Calculated properties

According to DFT-PBEsol, an O atom in an interstitial site of the asymmetric 70° (10 -6 -4 1)/(8 -6 -2 -9) GB in hcp Ru (rank 2 among 137 sites, lowest MLIP energy first, solute density 0.99 nm⁻²) (remark: not checked against measurements) has a ΔE_seg (reference: solute at its most stable site in bulk Ru, negative = favourable) of -2.56 eV.